First-principles data

crystal  symmetry  method  static permittivity
SrRuF6 (strontium ruthenium fluoride)  P-1  r2SCAN and HSE06  10.1